{"compound": "LiBeSb", "space_group": "P63mc", "method": "derived from a calculation of masses (PBEsol's bands fitted to HSE06's, with spin-orbit coupling)", "HSE06 limited electron DOS mass [m0]": 1.38}
{"compound": "hexagonal boron nitride", "method": "derived from a calculation of masses (PBEsol's bands fitted to HSE06's, without spin-orbit coupling)", "HSE06 limited electron DOS mass [m0]": 2.20}